DFT results

a hydrogen-like model (on r²SCAN+rVV10's band mass) gives a lithium-on-magnesium substitution (Li$_{Mg}$) in Cd$_{3}$MgTe$_{4}$ in Amm2 (remark: a hydrogen-like estimate) an acceptor level above the VBM of 0.07 eV and a depth ΔE of the deepest defect level from the closer of E$_{c}$ and E$_{v}$ of 0.07 eV.

r²SCAN, against HSE06's band edges predicts that a calcium-on-praseodymium substitution (Ca$_{Pr}$) in HoO$_{6}$Pr$_{3}$ in Ia$\bar{3}$ (remark: 4f levels left out) has an acceptor level above the VBM of 1.02 eV and a depth ΔE of the deepest defect level from the closer of E$_{c}$ and E$_{v}$ of 1.02 eV.

r²SCAN, against HSE06's band edges predicts that a potassium-on-lead substitution (K$_{Pb}$) in O$_{24}$Pb$_{8}$Ti$_{3}$Zr$_{5}$ in Pm has an acceptor level above the VBM of 0.27 eV and a depth ΔE of the deepest defect level from the closer of E$_{c}$ and E$_{v}$ of 0.27 eV.

a hydrogen-like model (on r²SCAN+rVV10's band mass) gives a sodium-on-cadmium substitution (Na$_{Cd}$) in As$_{4}$Cd$_{2}$SiSn in I$\bar{4}$ (remark: a hydrogen-like estimate) an acceptor level above the VBM of 0.02 eV and a depth ΔE of the deepest defect level from the closer of E$_{c}$ and E$_{v}$ of 0.02 eV.

r²SCAN, against HSE06's band edges gives a calcium-on-aluminum substitution (Ca$_{Al}$) in Al$_{4}$C$_{2}$SSe in I$\bar{4}$ an acceptor level above the VBM of 1.67 eV, a depth ΔE of the deepest defect level from the closer of E$_{c}$ and E$_{v}$ of 0.62 eV, a defect-related photoluminescence (PL) peak energy of 1.33 eV and a classical carrier capture barrier ΔE$_{b}$ of 1.33 eV.

r²SCAN, against HSE06's band edges predicts that an erbium-on-titanium substitution (Er$_{Ti}$) in Hf$_{7}$O$_{16}$Ti in P$\bar{1}$ has an acceptor level above the VBM of 0.74 eV and a depth ΔE of the deepest defect level from the closer of E$_{c}$ and E$_{v}$ of 0.74 eV.

r²SCAN+rVV10, against HSE06's band edges predicts that interstitial N in BaGa2Sb2 in Pnma has an acceptor level above the VBM of 0.06 eV and a depth ΔE of the deepest defect level from the closer of E$_{c}$ and E$_{v}$ of 0.06 eV.

a hydrogen-like model (on r²SCAN+rVV10's band mass) gives interstitial fluorine (F$_{i}$) in Cu$_{2}$MgSnTe$_{4}$ in I$\bar{4}$2m (remark: a hydrogen-like estimate) an acceptor level above the VBM of 0.06 eV and a depth ΔE of the deepest defect level from the closer of E$_{c}$ and E$_{v}$ of 0.06 eV.